Calculated properties

1. C8 Ta5 V1 W2 (Cm), neutral carbon-site vacancy (v_{C}) (next to 3 Ta and 3 W), vs. pure elements, 48 atoms/cell: r2SCAN+SOC ΔE_f -0.1 eV